DFT results

Q: What does PBEsol give for Cr2Pd2Ag3Au (#69)?
A: The energy of mixing from CrPdAu2 and CrPdAg2 in the P4/mmm structure is -9.607 meV/atom, the Poisson's ratio (Hill average) is 0.335, the longitudinal speed of sound in a polycrystal is 4.419 km/s, the transverse speed of sound in a polycrystal is 2.199 km/s and the elastic Debye temperature is 294.3 K.